rev-vdW-DF2//r2SCAN+rVV10 gives PH2(tBu) adsorbed on α-cristobalite SiO2(101) with 4.9 single silanols per nm² (intact molecule, surface coverage 0.61 nm^-2) (remark: the same calculation in r2SCAN+rVV10 missed its lab check) an electronic adsorption energy ΔE<sub>ads</sub>, exothermic negative of -0.56 eV.
ωB97M-V//r2SCAN+rVV10 gives HF on H-terminated Si(110), all top-layer Si dangling bonds capped by H (intact molecule, surface coverage 0.80 nm^-2) (remark: not checked against measurements) an electronic adsorption energy ΔE<sub>ads</sub>, exothermic negative of -0.12 eV.
RPBE-D3//r2SCAN+rVV10 gives Si<sub>0.5</sub>Ge<sub>0.5</sub>(100) with OH on each dimer's Si and H on its Ge, on alternate sides of the row, with adsorbed CO (intact molecule, surface coverage 0.82 nm^-2) (remark: not checked against measurements; one random arrangement of the alloy; at best metastable, as a reacted form is lower in r2SCAN+rVV10) an electronic adsorption energy ΔE<sub>ads</sub>, exothermic negative of -0.21 eV.
optB88-vdW//rev-vdW-DF2 gives CH<sub>3</sub>Cl* on Mo(321) (remark: the same calculation in rev-vdW-DF2 missed its lab check) an adsorbate binding energy (negative = attractive) of -0.89 eV and a formation energy taking CH<sub>4</sub>(g), HCl(g) and H<sub>2</sub>(g) as reference states of -0.07 eV.
rev-vdW-DF2 gives CH<sub>3</sub>C(CH<sub>3</sub>)O adspecies on the Al termination of Al<sub>3</sub>Ti(110) (remark: this method missed its lab check) an adsorbate binding energy (negative = attractive) of -1.19 eV and a formation energy taking CH<sub>4</sub>(g), H<sub>2</sub>O(g) and H<sub>2</sub>(g) as reference states of 1.67 eV.
HSE06-D3//r2SCAN+rVV10 predicts that tricarbonyl(1,3-cyclohexadiene)ruthenium adsorbed on amorphous Si2N2O with 1.7 NH2, 3.4 OH and 3.4 NH per nm² (intact molecule, surface coverage 0.85 nm^-2) (remark: not checked against measurements; one small patch, and a learned potential made the glass; the surface is metastable, as it has a lower form) has an electronic adsorption energy ΔE<sub>ads</sub>, exothermic negative of -0.89 eV.
optB88-vdW//rev-vdW-DF2 predicts that CHD* on Cu(111) (chd: 1,3-cyclohexadiene) (remark: the same calculation in rev-vdW-DF2 missed its lab check) has an adsorbate binding energy (negative = attractive) of -0.75 eV and an E<sub>form</sub> using CH<sub>4</sub> gas and H<sub>2</sub> gas as references of 5.75 eV.
optB88-vdW//rev-vdW-DF2 gives CH<sub>3</sub>CHCHN(CH<sub>3</sub>)CH<sub>3</sub>/θ-CuAl<sub>2</sub>(001) (Al-terminated) (remark: the same calculation in rev-vdW-DF2 missed its lab check) an adsorbate binding energy (negative = attractive) of -1.68 eV and a formation energy taking CH<sub>4</sub>(g), NH<sub>3</sub>(g) and H<sub>2</sub>(g) as reference states of 3.28 eV.
r2SCAN+rVV10 gives Mo(CO)6 adsorption on fluorinated β-Ga2O3(010) (2.9 F_t and 8.7 F_br per nm²) (molecular adsorption, coverage 0.73 nm⁻²) (remark: not checked against measurements; the surface is metastable, as it has a lower form) an electronic adsorption energy ΔE<sub>ads</sub>, exothermic negative of -1.08 eV.
ωB97M-V//r2SCAN+rVV10 gives pyridine adsorbed on amorphous Al2O3 with 7.2 OH per nm² (intact molecule, surface coverage 0.90 nm^-2) (remark: not checked against measurements; one small patch, and a learned potential made the glass; the surface is metastable, as it has a lower form) an electronic adsorption energy ΔE<sub>ads</sub>, exothermic negative of -1.48 eV.
r2SCAN+rVV10 predicts that atomic N adsorbed on W(110), with half a layer of O in threefold hollows (2×1) (0.88/nm² coverage) (remark: not checked against measurements; a bond of the surface opens) has an electronic adsorption energy ΔE<sub>ads</sub>, exothermic negative of -6.21 eV and a binding energy relative to ½ N<sub>2</sub> (negative = more stable than ½ N<sub>2</sub>) of -1.42 eV.
ωB97M-V//r2SCAN+rVV10 gives WCl<sub>5</sub> on clean amorphous InGaZnO<sub>4</sub> (intact molecule, surface coverage 0.86 nm^-2) (remark: not checked against measurements; partly dissociated, with a bond stretched by over 18%; one small patch, and a learned potential made the glass; a bond of the surface opens) an electronic adsorption energy ΔE<sub>ads</sub>, exothermic negative of -4.09 eV.
r2SCAN+rVV10 gives SiH3(NMe2) adsorbed on fluorinated anatase TiO2(101), with 5.2 terminal F and 5.2 bridging F per nm² (coverage 0.86 per nm², intact) (remark: not checked against measurements; the gap nearly closes, so it's sensitive to the cell and method) an electronic adsorption energy ΔE<sub>ads</sub>, exothermic negative of -0.63 eV.
r2SCAN+rVV10 predicts that CH<sub>3</sub> adsorbed on clean cubic TaN(100) (distorted) (intact molecule, surface coverage 0.65 nm^-2) (remark: this method missed its lab check; the thin slab distorts; the surface is metastable, as it has a lower form) has an electronic adsorption energy ΔE<sub>ads</sub>, exothermic negative of -2.55 eV.
r2SCAN+rVV10 gives Pt(MeCp)Me3 adsorbed on TiN(111), with a full layer of O in the places of the next N (intact molecule, surface coverage 1.08 nm^-2) (remark: not checked against measurements; an idealized termination; a bond of the surface opens) an electronic adsorption energy ΔE<sub>ads</sub>, exothermic negative of -0.70 eV.
r2SCAN+rVV10 predicts that WCl<sub>6</sub> adsorbed on a bare NiSi(010) slab, Pnma convention with the shortest lattice constant along b (intact molecule, surface coverage 0.89 nm^-2) (remark: not checked against measurements; the thin slab distorts; the surface is metastable, as it has a lower form; at best metastable, as a reacted form is lower in r2SCAN+rVV10) has an electronic adsorption energy ΔE<sub>ads</sub>, exothermic negative of -3.53 eV.
r2SCAN+rVV10//rev-vdW-DF2 gives Al(N(CH3)2)2(Me-amd) adsorbed on Al-terminated RuAl(100) (Me-amd: N,N'-dimethylacetamidinate) (remark: the same calculation in rev-vdW-DF2 missed its lab check) an adsorbate binding energy (negative = attractive) of -3.02 eV and an energy of formation from Al(s), CH<sub>4</sub>(g), NH<sub>3</sub>(g) and H<sub>2</sub>(g) of 4.75 eV.
rev-vdW-DF2 gives MoF<sub>4</sub> adsorbed on the Si-terminated (10-11) surface of hexagonal MoSi<sub>2</sub> (remark: this method missed its lab check; the surface itself rearranges) an adsorbate binding energy (negative = attractive) of -2.69 eV and a formation energy relative to Mo(s), HF(g) and H<sub>2</sub>(g) of -2.32 eV.
optB88-vdW gives MoCl<sub>5</sub>/C54-TiSi<sub>2</sub>(001), clean surface (intact molecule, surface coverage 0.64 nm^-2) (remark: not checked against measurements; the thin slab distorts; the surface is metastable, as it has a lower form; at best metastable, as a reacted form is lower in r2SCAN+rVV10) an electronic adsorption energy ΔE<sub>ads</sub>, exothermic negative of -7.06 eV.
HSE06-D3//r2SCAN+rVV10 gives F adatom on NH<sub>2</sub>/H-terminated AlN(10-10) (one NH<sub>2</sub> per top Al, one H per top N) (1.08/nm² coverage) (remark: not checked against measurements) an electronic adsorption energy ΔE<sub>ads</sub>, exothermic negative of -2.27 eV and a binding energy relative to ½ F<sub>2</sub> (negative = more stable than ½ F<sub>2</sub>) of -1.50 eV.
r2SCAN+rVV10 gives the HI adsorption complex on clean Rh(111) (intact molecule, surface coverage 1.01 nm^-2) (remark: this method missed its lab check; at best metastable, as a reacted form is lower in r2SCAN+rVV10) an electronic adsorption energy ΔE<sub>ads</sub>, exothermic negative of -0.97 eV.
RPBE-D3//r2SCAN+rVV10 gives GaMe3 adsorbed on GaN(0001), with OH on three in four of the top Ga atoms and H2O on the rest (coverage 0.95 per nm², intact) (remark: not checked against measurements; the slab has an unscreened polarization field; the surface is metastable, as it has a lower form; a bond of the surface opens) an electronic adsorption energy ΔE<sub>ads</sub>, exothermic negative of -0.62 eV.
rev-vdW-DF2 gives pyridine(ads) on the bare (111) facet of Ir (intact molecule, surface coverage 0.98 nm^-2) (remark: the same calculation in r2SCAN+rVV10 missed its lab check) an electronic adsorption energy ΔE<sub>ads</sub>, exothermic negative of -1.88 eV.
r2SCAN+rVV10 gives NMe3 adsorbed on Ru(0001), with a full layer of H in fcc hollows (intact molecule, surface coverage 0.99 nm^-2) (remark: not checked against measurements) an electronic adsorption energy ΔE<sub>ads</sub>, exothermic negative of -0.70 eV.
RPBE-D3//r2SCAN+rVV10 predicts that SiCl<sub>4</sub> on amorphous HfO<sub>2</sub> with fluorine at 6.7 per nm² (intact molecule, surface coverage 0.84 nm^-2) (remark: not checked against measurements; one small patch, and a learned potential made the glass; the surface is metastable, as it has a lower form; at best metastable, as a reacted form is lower in r2SCAN+rVV10) has an electronic adsorption energy ΔE<sub>ads</sub>, exothermic negative of -0.64 eV.
HSE06-D3//r2SCAN+rVV10 predicts that Si(OEt)4 adsorbed on β-Si3N4(0001) with 6.0 F and 6.0 NH per nm² (coverage 0.67 per nm², intact) (remark: not checked against measurements) has an electronic adsorption energy ΔE<sub>ads</sub>, exothermic negative of -0.86 eV.
optB88-vdW//rev-vdW-DF2 gives AlH(CH<sub>3</sub>)Cl/NiAl(110) with mixed Al/Ni termination (remark: the same calculation in rev-vdW-DF2 missed its lab check) an adsorbate binding energy (negative = attractive) of -1.87 eV and an energy of formation from Al(s), CH<sub>4</sub>(g), HCl(g) and H<sub>2</sub>(g) of -2.11 eV.
rev-vdW-DF2//r2SCAN+rVV10 predicts that CF<sub>4</sub> on the hydroxylated (111) surface of cubic bixbyite Y<sub>2</sub>O<sub>3</sub>, 3.1 bridging OH nm⁻² (intact molecule, surface coverage 0.52 nm^-2) (remark: not checked against measurements) has an electronic adsorption energy ΔE<sub>ads</sub>, exothermic negative of -0.24 eV.
ωB97M-V//r2SCAN+rVV10 predicts that adsorbed NH<sub>3</sub> on fluorinated bixbyite-phase In<sub>2</sub>O<sub>3</sub>(111) with a bridging F density of 3.4 nm⁻² (intact molecule, surface coverage 0.56 nm^-2) (remark: not checked against measurements) has an electronic adsorption energy ΔE<sub>ads</sub>, exothermic negative of -1.30 eV.